First-principles data

PBEsol gives the band of the bend of OH bonded to Si (the highest in wavenumber of 3 such; one mode per cell) at the reacting site after the step O-H* + Si(nPr)(OMe)3 → O-Si(nPr)(OMe)2* + MeOH on low-cristobalite SiO₂(101) (single-silanol coverage: 4.9 nm⁻²) (slab model with a cell area of 1.6 nm²) (remark: such values missed their lab check in r2SCAN+rVV10; the product may have lower forms) a harmonic wavenumber of 1067 cm-1.
rev-vdW-DF2 predicts that the band of the Si-H stretch of SiH3 bonded to Si (2 modes per cell) at the reacting site after the step Si2H6(g) → Si2H5* + H* (at two bonded surface atoms (bare Si and bare Si)) on otherwise H-covered Si(110) (1.3 nm² cell) (remark: the product may have lower forms) has a harmonic wavenumber (intensity-weighted mean) of 2137 cm-1.